Calculated properties

[rev-vdW-DF2] pristine GaN(10-10), ordered monolayer of the phosphonic acid C7H9O3P (R-PO(OH)2 → RPO3H* + H*, R = benzyl, H* on a surface anion), coverage 4.06 molecules nm⁻², 2 per surface cell (remark: protons moved, so the layer isn't quite the equation's product): average number of bonds to the surface = 1.5 per molecule, avg. bond length, adsorbate O to substrate Ga = 1.86 angstrom